r²SCAN run on Pd₂In in C2/m finished: cell parameter a = 8.662 Å, b = 4.132 Å, c-axis length = 5.671 Å
r²SCAN+rVV10 run on CrTi2ZrN4 in P4/mmm, neutral Ti-on-Zr antisite, 32-atom cell finished: density of states N(E) averaged over approximately EF ± 0.4 eV = 0.406 states/eV per atom, spin polarization near EF = 3.31 %, maximum local spin moment = 2.669 μ_B
r²SCAN run on MgHfNiZn(110) surface in F4̄3m, t_film = 4.4 Å finished: surface energy = 1.46 J m-2
PBEsol run on Zr₄IrPt₇Ag₄ in C2, distant pair finished: density of states N(E) averaged over approximately EF ± 0.4 eV = 0.376 states/eV per atom
N12 run on MgCo₄Sn₆(001) surface in I4̄2m, t_film = 14.0 Å finished: E_vac − EF = 4.26 eV
PBEsol run on IrNi₅ in C2/m finished: speed of sound (longitudinal, polycrystalline) = 5.651 km s⁻¹, aggregate shear-wave velocity VS = 2.993 km s⁻¹, Debye temperature from elastic constants = 446.9 K
PBEsol run on Pd₆CuBi in P4/mmm finished: density of states N(E) averaged over approximately EF ± 0.4 eV = 0.903 states/eV per atom
HSE06 run on 1T-ZrTe₂ (remark: doubtful) finished: density of states N(E) averaged over approximately EF ± 0.4 eV = 0.162 states/eV per atom
PBEsol run on Pt12InSn3 in P4/mmm finished: density of states N(E) averaged over approximately EF ± 0.4 eV = 0.416 states/eV per atom
PBEsol run on TaVO₅ in P1̄ finished: heat of formation = -2.52 eV atom⁻¹
HSE06 run on ScZr2Fe in Pnma (remark: doubtful: it includes the strain energy of another functional's geometry) finished: heat of formation = 0.26 eV atom⁻¹
HSE06 run on CdHgSTe in I2₁2₁2₁, bismuth incorporated on the mercury sublattice, 1 in every 8 substituted (remark: doubtful: it includes the strain energy of another functional's geometry) finished: substitution energy E_sub = 1.34 eV
r²SCAN run on Tl₂ZnI₄ in P2₁, neutral vacant zinc site, 28 atoms per supercell finished: average outward relaxation of the first-neighbor shell around the defect = -0.194 Å, maximum host-atom displacement = 1.012 Å
r²SCAN run on Zr₂AlSi₂ in Immm finished: heat of formation = -0.80 eV atom⁻¹
r²SCAN run on Ta₂Co in I4/mcm, cadmium incorporated on the cobalt sublattice, 1 in every 8 substituted finished: cell parameter a = 6.174 Å, c-axis length = 4.966 Å, ⟨dNN⟩ (dopant site, 10-fold coordination) = 2.710 Å, per-atom volume change ΔV/V0 = 3.121 %
HISS run on MgLa₂N₂ in I4/mmm, manganese incorporated on the magnesium sublattice, 1 in every 5 substituted finished: density of states N(E) averaged over approximately EF ± 0.4 eV = 0.244 states/eV per atom, spin polarization near EF = 6.40 %, net spin magnetisation per cell = 3.953 μ_B, maximum local spin moment = 3.849 μ_B